{"compound": "InGaAl2P4", "space_group": "R3m", "system": "-1% biaxial strain in the (0001) plane", "method": "PET-OMAD-S (machine-learned potential)", "remark": "without LO-TO splitting", "highest-frequency Γ mode without LO–TO splitting [cm-1]": 454}